Computed values

| crystal | space group | case | method | remark | result |
|---|---|---|---|---|---|
| Mn2CoIn | F-43m | neutral V_Mn (next to 4 Co and 4 Mn), periodic cell with 32 atoms | N12 | doubtful | density of states within about 0.4 eV of the Fermi energy 0.817 states/eV per atom; degree of spin polarisation around EF 32.94 %; total magnetic moment per cell 9.315 μB; maximum spin magnetic moment on a single atom 2.913 μB |
| Ra2CaSeO6 | Fm-3m | neutral O vacancy, 40-atom cell, from the pure elements | LAK | doubtful: it includes the strain energy of another functional's geometry | formation enthalpy 3.3 eV |